1. Ni5Co4Fe4 [I4/m, #87]: MEAM (force field) volume 11.3 Å³/atom